First-principles data

Within DFT-PBEsol, SrCa2Al4O9 (R32) is found to have a hole effective mass (harmonic mean over directions) of 2.408 m0. Within DFT-r2SCAN, LuFeSi (Pnma, No. 62) is found to have a bulk elastic modulus of 135 GPa. Pb2OSe (P4/nmm, No. 129) was studied in BEEF-vdW (remark: doubtful), where its CBM effective mass equals 0.42 m0. Within DFT-PBEsol, Ca3Fe2O4Cl2 (I4/mmm, No. 139) is found to have a mean atomic volume of 13.8 Å^3/atom.